Calculated properties

Compound	Method	Remark	Ideal work of separation [J m-2]
I4/mmm TiAl3(101) on Immm K2PtS2(011)	r2SCAN+rVV10	this method failed a lab check: work of separation	0.701
I4/m Ti4O5(101)/P2/c LuTaO4(010) stack	r2SCAN+rVV10	this method failed a lab check: work of separation	2.73